First-principles data

| Crystal | Case | Method | Remark | Result |
|---|---|---|---|---|
| (0001) face of beta-Si$_{3}$N$_{4}$ bearing 6.0 NH$_{2}$ and 6.0 NH species per square nanometre | surface N atom (bonded to 2 H and Si, and to Al of the adsorbate; donating an H bond to N; level with the adsorbate-free surface's top heavy atom) beside intact adsorbed AlHMe2, coverage 0.67 per nm² | PBEsol ΔSCF on r2SCAN+rVV10 geometries | its lab check passed, but had no case like this | N 1s XPS peak position on a binding-energy scale zeroed at the adsorbate-free surface's vacuum level and calibrated with one measured line 402.80 eV; nitrogen 1s core-electron binding energy shift (ΔCEBE) from the same level in the substrate 2.25 eV |
| α-cristobalite SiO2(101) with 4.9 single silanols per nm² | N atom (in C6H19N3Sb; bonded to 2 C and Sb) of reacted Sb(NMe2)3 (turned into C6H19N3Sb (with H from the slab, on O)), coverage 0.61 per nm² | r2SCAN ΔSCF on r2SCAN+rVV10 geometries | its lab check passed, but had no case like this; other products may be lower; less sure, as electrons probably drifted into a level that the hole pulls down | N 1s XPS peak position on a binding-energy scale zeroed at the adsorbate-free surface's vacuum level and calibrated with one measured line 403.28 eV |